Calculated properties

When V2O5 (Pmmn) is measured, the band gap is 2.3 eV. DD-r2SCANH gives V2O5 (vanadium pentoxide) (space group C2/m) a calculated E_g of 4.72 eV.
HSE06 predicts that defect wurtzite C2HN3 has a calculated E_g of 6.10 eV.
HSE06 gives RbAuBr3 (space group I4/mmm) a calculated E_g of 0.59 eV.
DD-r2SCANH with spin-orbit coupling predicts that TiGe2O6 (space group Pnnm) has a calculated E_g of 3.70 eV.
HSE06 gives CsYZn3Se5 (space group R3m) a calculated E_g of 2.51 eV.
HSE06 predicts that SrBe(OH)4 (space group Cc) has a calculated E_g of 6.55 eV.
HSEsol predicts that CsLuI4 (space group P2/c) has a calculated E_g of 4.23 eV.
PBE0 predicts that BaThF6 (space group P-6) has a calculated E_g of 9.78 eV.
HSE06 gives BiCdO2Cl (space group P21/m) a calculated E_g of 4.17 eV.
r2SCAN gives Cs3Cr3Bi7As2 (space group Cm) a calculated E_g of 0.00 eV.
r2SCANh predicts that BaPa2O6 (space group Pnma) has a calculated E_g of 4.38 eV.
HSE06 predicts that Ba3AlS4Cl (space group Pnma) has a calculated E_g of 4.22 eV.
GW (G0W0@r2SCAN) predicts that elpasolite-type Rb2NaAlF6 has a calculated E_g of 12.18 eV.
r2SCAN predicts that HBO2 (metaboric acid) (space group Cc) has a calculated E_g of 7.54 eV.
GW (G0W0@HSE06) predicts that Rb2LiNbS4 (space group Fddd) (start: HSE06) has a calculated E_g of 4.41 eV.
HSE06 predicts that Mg2Cd2SeS3 (space group R-3m) has a calculated E_g of 1.29 eV.